Simulation summary

Compound; Symmetry; System; Theory; Result; observed
Tb4N2Se3; C2/m; -; DFT (r2SCAN); polaron mass for electrons 1.2 m0; -
Ca₂BiGaO₆ (calcium bismuth gallium oxide); P2₁/c, #14; mobile holes (h⁺); HSE06+SOC; "Seebeck coefficient at 600 K and a carrier concentration of 1e+18 cm⁻³ 851 μV/K; Seebeck coefficient at 600 K and a carrier concentration of 1e+19 cm⁻³ 653 μV/K; Seebeck coefficient at 600 K and a carrier concentration of 1e+20 cm⁻³ 454 μV/K; Seebeck coefficient at 600 K and a carrier concentration of 1e+21 cm⁻³ 258 μV/K"; -
Sr₄P (strontium phosphide); Fdd2, #43; -; r2SCAN+rVV10; "P-site V_zz -0.90 ×10²¹ V/m²; P quadrupolar asymmetry parameter η_Q 0.45"; -
ScIrSi₂ (scandium iridium silicide); Pnma, #62; -; DFT (r2SCAN); "unsigned quadrupole coupling constant (QCC) of Ir 267 MHz; frequency of the uppermost Ir NQR line 138 MHz"; -
Y₃CuO₆ (yttrium copper oxide); P1̄, #2; antisite yttrium on the copper sublattice, at the chemical potentials of the host's decomposition phases; r2SCAN with HSE06 band edges; defect formation energy at mid-gap 1.09 eV; -
Ca₄Zn₂N (calcium zinc nitride); I4₁/amd, #141; -; DFT (r2SCAN); "N-site V_zz -0.23 ×10²¹ V/m²; N quadrupolar asymmetry parameter η_Q 0.22; unsigned quadrupole coupling constant (QCC) of N 0.112 MHz; frequency of the uppermost N NQR line 0.090 MHz"; -
Ca₈Ag₂Au intermetallic; C2/m, #12; -; DFT (r2SCAN); "Au-site V_zz -7.79 ×10²¹ V/m²; Au quadrupolar asymmetry parameter η_Q 0.74; unsigned quadrupole coupling constant (QCC) of Au 103 MHz; frequency of the uppermost Au NQR line 56.0 MHz"; -
Ca7Cu3; P63mc; -; DFT (r2SCAN); electron count per formula unit in the interstitial region 0.15; -
Y₃AuGa₁₂ intermetallic; P4/mmm, #123; 197Au Mössbauer spectroscopy; DFT (r2SCAN); "quadrupole splitting ΔE_Q of Au 0.50 mm/s; Au-site V_zz 4.69 ×10²¹ V/m²; Au quadrupolar asymmetry parameter η_Q 0.00"; -
ZnO(101̄0)/trigonal SiO₂(101̄0) stack; -; -; r2SCAN+rVV10; "ideal work of separation (W_sep) 1.91 J/m^2; interface dipole -0.56 eV"; -
tetragonal spinel cadmium manganite; -; -; DFT (r2SCAN); Curie–Weiss temperature -226 K; CdMn2O4 (spinel, I41/amd): Curie-Weiss temperature -470 K
Mg₂CrWO₆ (magnesium chromium tungsten oxide); P1, #1; -; r2SCAN+U; "rms vibrational amplitude of W in the a direction at 298 K 0.051 Å; square root of the b-axis mean-square displacement of W at 298 K 0.051 Å; rms vibrational amplitude of tungsten in the c direction at 298 K 0.051 Å; rms vibrational amplitude of O in the a direction at 298 K 0.068 Å; square root of the b-axis mean-square displacement of O at 298 K 0.068 Å; rms vibrational amplitude of oxygen in the c direction at 298 K 0.071 Å"; -